Calculated properties

Compound; Space group; Case; Theory; Remark; Total (electronic + ionic) dielectric constant; lab value
Cs2NaTaTe4; #121; -; PBEsol; doubtful; 8.6; -
Li2Ta2SeS3; #156; -; r2SCAN; -; 14.3; -
SrAg2Se2; #164; -; r2SCAN; doubtful; 14.1; -
2H-YCuO2; -; -1.6% uniaxial strain along [0001]; r2SCAN; -; 10.3; -
BaPtWO6; #149; -; PBEsol; -; 14.8; -
ramsdellite TiO2; -; +1.2% biaxial strain in the (100) plane; PBEsol; -; 84.7; unstrained TiO2 (phase not stated): static permittivity 100 (typical value)
KLi2PS4; #121; on the lattice of KLi2AsS4; PBEsol; -; 7.8; -
monoclinic Ga2S3; #9; +2.4% biaxial strain in the (001) plane; PBEsol; -; 10.3; unstrained Ga2S3 (γ, F-43m): static permittivity 7.5 (298 K, infrared reflectivity)